First-principles data

| Compound | Symmetry | Method | Result |
|---|---|---|---|
| SnSiS4 | No. 82 | DFT (r2SCAN) | E_b (hydrogenic acceptor) 263.9 meV; hydrogenic acceptor radius 3.6 Å; static relative permittivity ε_r screening a point charge 8.0 |
| TeSe3 | No. 152 | r²SCAN+rVV10 | E_b (hydrogenic acceptor) 26.0 meV; hydrogenic acceptor radius 15.9 Å; shallow-donor binding energy in the hydrogenic effective-mass approximation 8.5 meV; orbit radius of a donor electron in the hydrogenic model 51.3 Å; static relative permittivity ε_r screening a point charge 16.5 |
| spinel HgIn2S4 | - | r²SCAN+rVV10 | E_b (hydrogenic acceptor) 68.7 meV; hydrogenic acceptor radius 6.1 Å; shallow-donor binding energy in the hydrogenic effective-mass approximation 4.6 meV; orbit radius of a donor electron in the hydrogenic model 90.7 Å; static relative permittivity ε_r screening a point charge 17.2 |
| YInS2 | No. 166 | DFT (r2SCAN) | E_b (hydrogenic acceptor) 4.1 meV; hydrogenic acceptor radius 43.4 Å; shallow-donor binding energy in the hydrogenic effective-mass approximation 15.82 meV; orbit radius of a donor electron in the hydrogenic model 11.3 Å; static relative permittivity ε_r screening a point charge 40.8 |
| Li4Bi3SbSe8 | No. 156 | r²SCAN+rVV10 | E_b (hydrogenic acceptor) 11.2 meV; hydrogenic acceptor radius 19.1 Å; shallow-donor binding energy in the hydrogenic effective-mass approximation 4.6 meV; orbit radius of a donor electron in the hydrogenic model 47.2 Å; static relative permittivity ε_r screening a point charge 35.4 |
| Ga3AsS3 | No. 31 | DFT (r2SCAN) | E_b (hydrogenic acceptor) 99.8 meV; hydrogenic acceptor radius 6.8 Å; shallow-donor binding energy in the hydrogenic effective-mass approximation 33.2 meV; orbit radius of a donor electron in the hydrogenic model 21.9 Å; static relative permittivity ε_r screening a point charge 9.9 |
| CdSeS | No. 31 | DFT (r2SCAN) | E_b (hydrogenic acceptor) 67.6 meV; hydrogenic acceptor radius 7.0 Å; shallow-donor binding energy in the hydrogenic effective-mass approximation 37.2 meV; orbit radius of a donor electron in the hydrogenic model 13.2 Å; static relative permittivity ε_r screening a point charge 14.4 |
| Cd15ZnSe16S16 | No. 1 | DFT (r2SCAN) | E_b (hydrogenic acceptor) 46.6 meV; hydrogenic acceptor radius 10.2 Å; shallow-donor binding energy in the hydrogenic effective-mass approximation 39.1 meV; orbit radius of a donor electron in the hydrogenic model 12.5 Å; static relative permittivity ε_r screening a point charge 14.8 |
| Ag2Hg2SiSeS4 | No. 1 | DFT (r2SCAN) | E_b (hydrogenic acceptor) 74.8 meV; hydrogenic acceptor radius 6.0 Å; shallow-donor binding energy in the hydrogenic effective-mass approximation 8.7 meV; orbit radius of a donor electron in the hydrogenic model 48.3 Å; static relative permittivity ε_r screening a point charge 17.1 |
| MgHg2CdGe2Si2P8 | No. 81 | DFT (r2SCAN) | E_b (hydrogenic acceptor) 23.4 meV; hydrogenic acceptor radius 21.7 Å; static relative permittivity ε_r screening a point charge 13.9 |
| NbSb3O8 | P-1 | DFT (r2SCAN) | E_b (hydrogenic acceptor) 22.9 meV; hydrogenic acceptor radius 8.4 Å; shallow-donor binding energy in the hydrogenic effective-mass approximation 6.6 meV; orbit radius of a donor electron in the hydrogenic model 29.0 Å; static relative permittivity ε_r screening a point charge 38.7 |
| MgSnS2 | No. 166 | r²SCAN+rVV10 | E_b (hydrogenic acceptor) 1.1 meV; hydrogenic acceptor radius 82.1 Å; shallow-donor binding energy in the hydrogenic effective-mass approximation 1.2 meV; orbit radius of a donor electron in the hydrogenic model 75.9 Å; static relative permittivity ε_r screening a point charge 76.0 |